Simulation summary

Ni2CuAl3 (space group P4/mmm), Mn-on-Cu substitution, on 1 of 4 sublattice sites
functional: PBEsol
remark: doubtful
total spin magnetic moment of the cell: 1.706 μB

K3CrO8 (space group I-42m), Cs substituting for K (12-fold site), 1 in 6
functional: LDA+U
total spin magnetic moment of the cell: 2 μB
maximum atom-resolved spin moment: 1.246 μB